Calculated properties

We ran DFT (r2SCAN) on Nb3Fe (Fm-3m) (remark: doubtful: a missing or small moment may come from starting with too little spin, or none) and found that its min. optical phonon freq. at Γ (imag. as negative) is 209.3 cm^-1. We ran DFT (r2SCAN) on ZnInGaSeS2Te (P1) and found that its average volume per atom is 26 Å³/atom. When CdRhNiIn (F-43m) is calculated with DFT (r2SCAN), the enthalpy of formation is -0.2 eV atom⁻¹. We ran DFT (r2SCAN) on MgZn3Zr4Rh4 (I4mm) (-2.4% uniaxial strain along [001]) and found that its ⟨ε_⊥⟩ is 0.805 %. When Mg2HgZnTeS3 (Cm) is calculated with DFT-PBEsol, the longitudinal wave speed c_L in a polycrystal is 4.176 km s⁻¹, the v_t (polycrystal) is 2.008 km s⁻¹ and the Debye characteristic temperature from elastic data is 231.6 K. When YAgSe2 (C2/m) is calculated with DFT (r2SCAN), the average volume per atom is 26 Å³/atom. When AlNbO4 (Cmmm) is calculated with DFT-PBEsol, the enthalpy of formation is -2.9 eV atom⁻¹. When As4SeS3Cl4 (Cm) is calculated with optB88-vdW, the electron band mass is 0.51 m0. We ran DFT (r2SCAN) on La2Rh (R-3m) and found that its product of resistivity and electron mean free path in the ab plane is 12.54 10⁻¹⁶ Ω m² and its ρλ along the c-axis is 16.72 10⁻¹⁶ Ω m². When IrNiSn4 (R-3m) is calculated with HSE12s, the N(E) within ~0.2 eV of E_F is 0.306 states/eV per atom. When CaMg2NSb (P4/mmm) is calculated with PET-OMAD-S (machine-learned potential), the single-crystal elastic constant C44 is 54.14 GPa, the Poisson's ratio ν_H in the Hill approximation is 0.181, the longitudinal wave speed c_L in a polycrystal is 6.048 km s⁻¹, the v_t (polycrystal) is 3.773 km s⁻¹ and the Debye characteristic temperature from elastic data is 470.0 K. When SrPb5S6 (C2/m) is calculated with hybrid DFT (HSE06), the calculated energy band gap is 1.5 eV.